DFT results

Calculations on Al(Si)–C(O) in alpha-quartz silicon(IV) oxide (P3221, no. 154) (charge state +1, C1 symmetry) with PBEsol at r2SCAN's lattice yield a C–O bond length at the defect of 1.286 Å.